First-principles data

Formula & Case & Theory & Remark & O 1s core-electron binding energy (CEBE) from the adsorbate-free substrate's vacuum level on a scale anchored to one measured line [eV] & O 1s binding energy shift relative to the substrate peak [eV] & O 1s core-level shift from the substrate line (final-state part only) [eV] \\
\hline
bare α-Al2O3(0001) & O atom (bonded to C, and to Al of the surface) of intact adsorbed acetic acid, coverage 0.73 per nm² & r²SCAN ΔSCF on r²SCAN+rVV10 geometries & at best metastable, as a reacted form is lower; less sure, as electrons probably drifted into a level that the hole pulls down & 539.24 & 3.91 & 0.71 \\